First-principles data

ordered KCl0.6Br0.4 in No. 166 was studied in PET-OMAD-S (machine-learned potential), where its enthalpy of formation equals -1.93 eV/atom.